DFT results

Formula; Case; Method; Remark; Shortest pseudocubic lattice parameter [Å]; Intermediate axis length of the pseudocubic unit cell [Å]; Largest of the three pseudocubic cell lengths [Å]
tetragonal (P42/nmc) Hf0.5Zr0.5O2 with Al on 6.25% of the cation sites and H on 3.12% of the anion sites; stress-free, one quasi-random Hf15Zr15Al2O62H2 cell; LDA; "not checked against measurements; the tetragonal cell is distorted, and is tetragonal only on average"; 5.001; 5.003; 5.116
tetragonal (P42/nmc) ZrO2 with S on 1.56% of the anion sites; no applied stress or strain, modeled with a Zr32O63S cell; PBEsol; not checked against measurements; 5.101; 5.105; 5.225
polar orthorhombic (Pca21) Hf0.5Zr0.5O2 with uncompensated vacancies on 3.12% of the O sites; clamped to the polar phase's (111) plane at 0% biaxial strain, in its own lowest orientation, one quasi-random Hf16Zr16O62 cell; PBEsol; not checked against measurements; 5.034; 5.039; 5.239
cerium-doped Hf0.5Zr0.5O2, antipolar orthorhombic phase (Pbca), dopant concentration 12.5% of cation sites; in-plane cell vectors of the polar phase's (111) plane scaled by +2% biaxial strain, own orientation of lowest energy, one special quasi-random Hf14Zr14Ce4O64 cell; r2SCAN; not checked against measurements; 5.141; 5.175; 5.332
Sc:Hf0.75Zr0.25O2 in the non-polar Pbcn phase, with Sc on 12.5% of cation sites and compensating V_O on 3.12% of O sites; stress-free, Hf21Zr7Sc4O62 SQS supercell, one configuration; r2SCAN+rVV10; not checked against measurements; 4.958; 5.199; 5.627
Sc/P co-doped orthorhombic Pbcn HfO2 with 6.25% Sc and 6.25% P on the cation sites; stress-free, Hf28Sc2P2O64 SQS supercell, one configuration; PBEsol; not checked against measurements; 4.876; 5.124; 5.609
lanthanum-doped antipolar orthorhombic Pbca HfO2 with 6.25% of cation sites taken by La, 1.56% of O sites vacant for charge compensation and dopants filling consecutive adjacent cation planes normal to the polar-phase b axis; no applied stress or strain, modeled with a Hf30La2O63 cell; PBEsol; not checked against measurements; 5.022; 5.088; 5.247
Hf0.5Zr0.5O2 + 6.25 at.% Er (cation basis), orthorhombic Pbca, antipolar, with 1.56% of O sites empty to balance the dopant charge; in-plane cell vectors of the polar phase's (001) plane scaled by -2% biaxial strain, own orientation of lowest energy, one special quasi-random Hf15Zr15Er2O63 cell; PBEsol; not checked against measurements; 4.948; 5.147; 5.255